First-principles data

Formula; Symmetry; Case; Method; Remark; Result
VMnZn; Ama2; -; DFT (r2SCAN); -; density of states within about 0.4 eV of the Fermi energy 0.746 states/eV per atom
CoMnS; F-43m, #216; -; WC; -; "density of states within about 0.2 eV of the Fermi energy 0.615 states/eV per atom; ⟨v_F⟩ 2.495 10⁵ m/s; spin polarization around the Fermi energy 98.96 %; maximum atom-resolved spin moment 3.207 Bohr magnetons"
ordered Cd0.5Zn0.5S; R3m, #160; (0001)-plane biaxial strain: -1%; AM05; -; "energy relative to the unstrained structure 1.703 meV per atom; direction-averaged in-plane stress σ_ip (positive for tension) -1.173 GPa"
GaAl2B3N6; P3m1; at 6 GPa; r2SCAN+rVV10; -; volume change -3.222 %
Al3As2Sb; P3m1, #156; -; rSCAN; -; formation energy per atom -0.48 eV per atom
ordered InGa0.5Al0.5S3; P-6m2, #187; -; DFT-PBE; -; average volume per atom 21.4 Å³/atom
In4As3Sb; Cm; -1% biaxial strain in the (001) plane; DFT (LDA); -; "energy relative to the unstrained structure 1.666 meV per atom; direction-averaged in-plane stress σ_ip (positive for tension) -0.935 GPa"
CGe3Si2Ta2; Cmm2, #35; -; DFT (LDA); doubtful: the cell's symmetry or starting geometry may have kept it from a lower structure; density of states within about 0.4 eV of the Fermi energy 0.459 states/eV per atom